Formula & Space group & System & Functional & Remark & Ge 2p binding energy shift relative to defect-free bulk in the initial-state approximation (single atom 2.4 Å from the defect centre) [eV] & Ge 2p binding energy shift relative to defect-free bulk in the initial-state approximation (single atom 2.7 Å from the defect centre) [eV] & Initial-state Ge 2p BE shift vs. the perfect crystal (avg. of 2 atoms, 2.9 Å from defect center) [eV] & Initial-state Ge 2p BE shift vs. the perfect crystal (avg. of 2 atoms, 3.7 Å from defect center) [eV] & Ge 2p binding energy shift relative to defect-free bulk in the initial-state approximation (single atom 3.8 Å from the defect centre) [eV] & Initial-state Ge 2p BE shift vs. the perfect crystal (avg. of 2 atoms, 3.9 Å from defect center) [eV] \\
\hline
diamond-cubic germanium & Fd-3m, cubic & pair made of substitutional In and a H interstitial defect, 0 charge state, lattice parameters fixed at experimental values & r²SCAN & such values missed their lab check; one k-point can split like atoms by about 0.3 eV & 0.02 & -0.39 & -0.39 & 0.03 & 0.11 & -0.02 \\